The (001) face of NaRuPb₂O₆ (P2₁/c, #14) (slab thickness = 12.1 Å) was studied in r2SCAN, where its electron work function equals 4.5 eV.
Within r²SCAN+SOC, the (11-20) face of Mg₄Pt₂GaSi (P-6m2, #187) (slab thickness = 4.3 Å) is found to have an electron work function of 3.9 eV.
The (010) surface of Mg2Pt3Pd8 (P-1) (11.8 Å film) was studied in PBEsol, where its electron work function equals 4.6 eV.
Within PBEsol, the (110) surface of La3Zn2 (I4/mmm) (7.9 Å film) is found to have an electron work function of 3.0 eV.
Within r²SCAN+SOC, the (0001) face of Rh₃In₄ (R-3m, #166) (slab thickness = 21.7 Å) is found to have an electron work function of 4.4 eV.
Within r2SCAN, the (110) face of ScZrRu₂ (Fm-3m, #225) (slab thickness = 9.0 Å) is found to have an electron work function of 4.1 eV.
Within r2SCAN, the (101) surface of Sc2Rh4Pt2B (I4/mmm) (9.2 Å film) is found to have an electron work function of 4.8 eV.
The (10-10) surface of AuCu2Sn3 (P-3m1) (3.6 Å film) was studied in PBEsol, where its electron work function equals 4.4 eV.
The (0001) face of Mg₃Pd₄Al₂ (P-3m1, #164) (slab thickness = 8.4 Å) was studied in r²SCAN+rVV10, where its electron work function equals 3.4 eV.
The (11-20) face of Ni₂In₃ (P-3m1, #164) (slab thickness = 4.4 Å) was studied in PBEsol (remark: doubtful: the k-mesh, or the interpolation on it, may be too coarse), where its electron work function equals 4.3 eV.
A film, in (100) orientation, of MgLa₂P₂ (thickness t ≈ 12 Å (ordered-cell indices), Y substitution at the outermost La sites) was studied in PBEsol+SOC, where its electron work function equals 3.0 eV.
Within r²SCAN+SOC, a two-dimensional (2D) nanosheet of SnTiNb₂S₈ (C2, #5) (2 monolayers) is found to have an electron work function of 5.6 eV.